| compound | case | theory | remark | result |
|---|---|---|---|---|
| β-silicon nitride | N-site S, on the N site with 3 Si neighbours at a mean 1.74 Å, net spin 1 μB at charge -2 and 0 μB at charge -3, in a metastable form at charge -2 | HISS | it has rearranged away from the named sites; one charge is never the lowest (negative U); such values missed their lab check | vertical emission energy if radiative (electron capture at charge -2) 0.34 eV; vertical photoionization energy (electron release from charge -3) 3.18 eV; vertical emission energy if radiative (hole capture at charge -3) 3.44 eV; vertical photoionization energy (hole release from charge -2) 6.28 eV |
| MoCl5 adsorbed on hydroxylated α-quartz SiO2(0001) with 9.7 geminal OH groups per nm² | coverage 0.70 per nm², intact | r2SCAN+rVV10 | this method missed its lab check | adsorption energy (negative if bound) -0.88 eV |
| gaseous (tert-butyl)phosphine (PH2(tBu)) | C atom (bonded to 3 H and C; one of 3 alike), isolated molecule | r2SCAN on r2SCAN+rVV10 geometries | - | Bader charge of C (ground state) -0.04 e; Bader charge of C (with the core hole, counting its charge) -1.08 e; range of the initial-state C 1s shifts over the like atoms (highest less lowest) 0.06 eV |
| glassy InGaZnO4 | O atom (neighbours Ga at 1.98 Å (which has 4 O), In at 2.13 Å (5 O), Zn at 2.16 Å (5 O), In at 2.20 Å (5 O); 2.27 Å from the defect) at an O vacancy (charge +2; the missing O was bonded to 1 In, 2 Ga and 1 Zn; nearest metals Ga at 2.3 Å, In at 2.4 Å, Ga at 2.5 Å, Ga at 2.8 Å and Zn at 2.9 Å) | r2SCAN ΔSCF | not checked against measurements; a learned potential made the glass; without the cell's charged background, about 0.2 eV higher per unit of positive charge | core-level O 1s binding-energy shift (relative to its element's mean in the defect-free film) 0.35 eV |